Simulation summary

Task: estimate the r2SCAN+rVV10 result for Fm-3m CoSi2(111) on Fm-3m ScN(100).
Answer: shortest distance across 1.84 Å and interface dipole 2.09 eV

Q: What does r2SCAN+rVV10 give for orthorhombic Fe3C(110) deposited on trigonal SrMg2As2(10-11)?
A: The shortest distance across is 2.32 Å and the interface dipole is 1.66 eV.

Q: What does r2SCAN+rVV10 give for fcc Al(100) deposited on tetragonal KrF2(112)?
A: The shortest distance across is 1.81 Å and the interface dipole is -1.62 eV.

Task: estimate the r2SCAN+rVV10 result for Fm-3m Al(110) on Pc Ag2ZnSiS4(010).
Answer: shortest distance across 2.36 Å and interface dipole -0.764 eV